Simulation summary

Task: estimate the r2SCAN+rVV10//rev-vdW-DF2 result for the reaction Ru(cymene)(chd)* → Ru(chd)* + cymene* on Ru(0001) precovered with 3.8 NH per nm² (1.59 nm² cell, chd: 1,3-cyclohexadiene, cymene: p-cymene) (remark: the same calculation in rev-vdW-DF2 missed its lab check on clean surfaces' barriers; the clean surface's value is doubtful; DFT didn't follow the whole path; the saddle is mainly another motion than the bond's breaking; it binds differently on the clean surface).
Answer: coverage-induced shift of the transition-state energy from its clean-surface value, both relative to the gas phase 0.86 eV